Simulation summary

According to DFT-r2SCAN, CaBeCl4 [I41/amd, no. 141] has a distance to the next valence band of 0.04 eV.
At the r²SCAN+rVV10 level, Cs2PtBr4 [P4/mmm] shows a distance to the next valence band of 0.00 eV.
According to DFT-r2SCAN, potassium metavanadate (KVO3) [P21/m, no. 11] has a distance to the next valence band of 0.11 eV.
At the DFT-r2SCAN level, Li8Bi2Po [Immm, no. 71] shows a distance to the next valence band of 0.06 eV.
At the DFT-r2SCAN level, LiV3Co4Sb4 [I-42m, no. 121] shows a distance to the next valence band of 0.00 eV.
According to r²SCAN+rVV10, Cs2AuPS4 [Pbcm, no. 57] has a distance to the next valence band of 0.00 eV.
At the DFT-r2SCAN level, Y3ReO8 [P21/c, no. 14] shows a distance to the next valence band of 0.00 eV.
At the DFT-r2SCAN level, RbPbNbO4 [P21/m, no. 11] shows a distance to the next valence band of 0.01 eV.
According to DFT-r2SCAN, KZn4P3 [R-3m] has a distance to the next valence band of 0.00 eV.
At the DFT-r2SCAN level, LaAg5Cl8 [I-4, no. 82] shows a distance to the next valence band of 0.12 eV.
At the DFT-r2SCAN level, Fr2NaCoH6 [P-3m1, no. 164] shows a distance to the next valence band of 0.00 eV.
At the r²SCAN+rVV10 level, Cs2LiLaI6 [P-3m1, no. 164] shows a distance to the next valence band of 0.10 eV.
At the DFT-r2SCAN level, Cu2InBSe4 [I-4, no. 82] shows a distance to the next valence band of 0.00 eV.
At the r²SCAN+rVV10 level, FrAlS2 [C2/c, no. 15] shows a distance to the next valence band of 0.47 eV.
At the r²SCAN+rVV10 level, La5AuSe8 [I-4, no. 82] shows a distance to the next valence band of 0.86 eV.
According to r²SCAN+rVV10, C10H7BrN2O2 [P-1, no. 2] has a distance to the next valence band of 0.27 eV.
At the DFT-r2SCAN level, NbSbO4 [Pnna] shows a distance to the next valence band of 0.00 eV.
At the r²SCAN+rVV10 level, Cs2RhBr5 [I4mm, no. 107] shows a distance to the next valence band of 0.00 eV.
At the r²SCAN+U level, Sr2NiTiO6 [Fm-3m, no. 225] shows a distance to the next valence band of 0.00 eV.
At the r²SCAN+rVV10 level, C4H6AgN3 [Pna21, no. 33] shows a distance to the next valence band of 0.01 eV.
At the r²SCAN+rVV10 level, C4H12N14O2 [P21/c, no. 14] shows a distance to the next valence band of 0.00 eV.
According to r²SCAN+rVV10, C10H7Br5O [P-1, no. 2] has a distance to the next valence band of 0.09 eV.
According to r²SCAN+rVV10, C9H10BrIO [P-1] has a distance to the next valence band of 0.15 eV.
According to r²SCAN+rVV10, CuGa5Te8 [C2, no. 5] has a distance to the next valence band of 0.02 eV.